Simulation summary

1. W3NbC2N2 (Pmm2), on the lattice of Ta3NbC2N2: LDA theoretical energy band gap 0.00 eV
2. trigonal CaAg₂Se₂ (P3̄m1): vdW-DF-C09 electron band mass 0.10 m_0
3. tetragonal LaGe₂TaO₈ (I4̄m2): HSE06 theoretical energy band gap 4.73 eV
4. rucklidgeite (PbBi₂Te₄): r2SCAN+rVV10 (remark: without LO-TO splitting) highest phonon wavenumber at q = 0 (without LO–TO splitting) 143 1/cm
5. orthorhombic InAlB₂P₄ (Pmm2), at 10 GPa: LDA theoretical energy band gap 0.00 eV
6. orthorhombic MgHgBeS₃ (Imm2): PBEsol+D3 harmonic average of the effective mass of holes over crystal directions 0.444 m_0
7. orthorhombic GaBiO₄ (Cmmm): HISS theoretical lowest direct band-gap energy E_dir 2.409 eV, harmonic average of the effective mass of holes over crystal directions 0.772 m_0, Voigt–Reuss–Hill shear modulus 98.44 GPa, polycrystalline Young's modulus (Hill) 255.9 GPa, isotropic Poisson ratio (VRH) 0.300, isotropic aggregate V_P 6.415 km s⁻¹
8. tetragonal Al₅P₂AsN₂ (I4̄m2), at 3 GPa: PBEsol lowest zone-centre optic mode frequency (negative when imaginary) 68.22 1/cm, average electronic part of the relative permittivity 8.274, long-wavelength refractive index n_∞ averaged over polarisation directions 2.877
9. zinc-blende ZnS (F4̄3m), -1% uniaxial strain along [001]: r2SCAN ΔE vs. the undeformed cell 0.395 meV atom⁻¹, σ_uniaxial (tensile > 0) -0.600 GPa
10. tetragonal PdPtNi₂GeSi (P4mm): SG4 lowest zone-centre optic mode frequency (negative when imaginary) 97.28 1/cm
11. cubic Lu₄O (Pm3̄m): MACE-MPA-0 (machine-learned potential) E_f -1.14 eV atom⁻¹
12. W2RuNi (Pmm2), -1% uniaxial strain along [001]: r2SCAN lowest zone-centre optic mode frequency (negative when imaginary) 68.40 1/cm